| Crystal | Symmetry | Functional | Remark | Energy relative to the Pmn21 structure [meV/atom] |
|---|---|---|---|---|
| tetragonal AsGa2N | P-4m2, tetragonal | PBEsol | - | 108.1 |
| trigonal ordered Ga0.5Al0.5N | P3m1, trigonal | PW91 | doubtful: it includes the strain energy of another functional's geometry | 3.65 |